First-principles data

* wurtzite MgTe (P6₃mc), ε_biax = +1.5% in the (0001) plane, all other strains zero: HSE06@PBE calculated lowest direct bandgap 2.948 eV; vs measured: unstrained MgTe (β, wurtzite, P63mc): band gap = 3.49 eV (direct)
* monoclinic Cd₃TeO₆ (P2₁/c), (001) in-plane biaxial strain of +2%: HSE06@PBE calculated lowest direct bandgap 1.992 eV
* monoclinic In₂Sc₃Al₃N₈ (Cm), in the unit cell of In₂Ga₃Al₃N₈: DFT (PBE) calculated lowest direct bandgap 2.146 eV
* tetragonal In₃GaTe₄ (I422), -2.4% axial strain along [001] at fixed cross-section: optB88-vdW (remark: doubtful: the gap is so narrow that the bands may be crossed or inverted) calculated lowest direct bandgap 0.151 eV
* tetragonal Ga₂AlP₃ (I4̄m2), pressurized to 8 GPa: PBE0@PBE calculated lowest direct bandgap 3.088 eV
* trigonal Ga₆P₅As (P3m1), applied [0001]–[11̄00] shear of +6.75%: r2SCAN meta-GGA calculated lowest direct bandgap 1.334 eV
* LaGaO3 (I4/mcm), on the lattice of LaAlO3: HSE06 hybrid DFT calculated lowest direct bandgap 5.131 eV; vs measured: unstrained LaGaO3 (orthorhombic perovskite, Pnma): band gap = 4.4 eV
* tetragonal Hf₂GeSiO₈ (I4̄), (100) in-plane biaxial strain of +2%: HSE06@PBE calculated lowest direct bandgap 6.308 eV
* WMoS₄, 2D sheet: HSE06 hybrid DFT calculated lowest direct bandgap 2.233 eV
* rhombohedral InGaAl₂O₆ (R3): PW91 calculated lowest direct bandgap 3.430 eV
* tetragonal NaMgAs (P4/nmm), pressurized to 0.5 GPa: GW (G0W0@LDA) calculated lowest direct bandgap 1.695 eV
* rhombohedral LiInPCl (R3m): PBE+D3(BJ) calculated lowest direct bandgap 1.509 eV
* tetragonal YAlN₂ (I4₁/amd): HSE06@PBE calculated lowest direct bandgap 2.304 eV
* AlBN2 (P3m1), +1% biaxial strain in the (0001) plane: DFT-LDA calculated lowest direct bandgap 5.033 eV
* trigonal ScInN₂ (P3m1), ε_biax = +1.5% in the (0001) plane, all other strains zero: B3LYP calculated lowest direct bandgap 2.809 eV
* BiSbSe₃, 2D sheet: DFT (PBEsol) calculated lowest direct bandgap 1.044 eV